Simulation summary

Mg2PdO4 (space group Cmmm, orthorhombic) was studied in LDA, where its calculated band gap equals 1.6 eV.